DFT results

Calculations on trigonal Yb2O2Te (space group #164) (P = 3 GPa) with N12-SX yield a V/N of 17.4 Å^3/atom.
With B3LYP, we obtain for rhombohedral Sc2SbPO6 (space group #160) a theoretical E_g (direct) of 4.942 eV.
Calculations on cubic AuCu (space group #221) (biaxial ε_∥ = +1.2%, (001) plane) with r²SCAN yield a mass per unit volume of 14.90 g/cm³, a mean nearest-neighbour (NN) spacing of 2.662 Å, a min. Au–1NN distance of 2.662 Å, a longest Au bond length in the first coordination shell of 2.662 Å and a strain component in the direction normal to (001) of -2.419 %. Measurements on unstrained AuCu (tetra-auricupride, P4/mmm) find a density of 15.03 g/cm³.
With GGA-PBEsol, we obtain for PbGeAl2F10 (space group C2) (on the lattice of PbGeGa2F10) (remark: doubtful) a hole conductivity effective mass (directional harmonic mean) of 5.801 m0.